DFT results

* 413 MAX phase AlTi4N3, dilute S impurity: r2SCAN (remark: it replaces N) heat of solution at saturation 2.52 eV, change of volume 10.9 Å³ per solute atom
* Cs3AlGe2O7 in C2/c, (110) facet, terminated by a half layer of Cs4O2, with Ge beneath: r2SCAN surface energy 0.40 J/m²
* Hf3Mn2Ga6 in Pmmn, (001) facet, Hf-terminated, with 2 Ga and 2 Hf beneath: r2SCAN work function 4.22 eV
* Sc3GaO6 in R-3, Ga vacancy, site 3b at 0 0 0.5, in the growth that favours it most: r2SCAN with HSE06 band edges formation energy with Fermi level at valence band top (charge +2) 4.23 eV, formation energy with Fermi level at valence band top (charge +1) 5.05 eV, formation energy with Fermi level at valence band top (charge 0) 6.49 eV, formation energy with Fermi level at valence band top (charge -2) 9.40 eV, formation energy with Fermi level at valence band top (charge -3) 11.28 eV
* β-silicon nitride, C_{N}-P_{Si} complex: HSE06 (remark: some electrons of C_N–P_Si(-4) may be the host's own; C_N–P_Si(-4) may not be converged) transition level above valence band (-2/-4) 5.57 eV, transition level below conduction band (-2/-4) 0.21 eV
* 2H-tungsten disulfide, V_{S}-V_{W} complex: r2SCAN (remark: a lower state of v_S–v_W(-1) may be missing) transition level above valence band (0/-1) 0.30 eV, transition level above valence band (-1/-2) 0.66 eV
* BaPdS2 in Cmcm, (110) facet, Ba-terminated, with S beneath: r2SCAN+rVV10 computed gap at face 0.32 eV
* Hf2N2S in Immm, F_{S}: r2SCAN with HSE06 band edges transition level above valence band (+1/0) 2.45 eV, transition level below conduction band (+1/0) 0.76 eV, transition level above valence band (0/-1) 2.82 eV, transition level below conduction band (0/-1) 0.38 eV
* Zr3O in P6_322, (10-10) facet, Zr2O-terminated, with 2 Zr beneath: r2SCAN work function 2.99 eV
* sinoite (disilicon dinitride oxide), N_{O}-V_{O} complex: HSE06 binding energy (positive if they attract) (N_O(0) + v_O(+2) → N_O–v_O(+2)) 0.06 eV, binding energy (positive if they attract) (N_O(0) + v_O(+1) → N_O–v_O(+1)) 0.89 eV, binding energy (positive if they attract) (N_O(0) + v_O(0) → N_O–v_O(0)) 0.01 eV, binding energy (positive if they attract) (N_O(-1) + v_O(0) → N_O–v_O(-1)) 0.04 eV, binding energy (positive if they attract) (N_O(-1) + v_O(-1) → N_O–v_O(-2)) -0.46 eV
* In2SnO5 in Cmcm, N_{O}, Wyckoff site 4c, atomic coordinates 0, 0.75, 0.25: r2SCAN with HSE06 band edges emission width at 300 K (hole capture at charge -1) 0.48 eV
* C2H6ClCuN7 in P2_1/c, neutral V_{C}, in the carbon-rich limit, 4e position at fractional coordinates 0.43, 0.18, 0.5: r2SCAN+rVV10 unrelaxed formation energy 8.95 eV, change of net moment 0.0 μB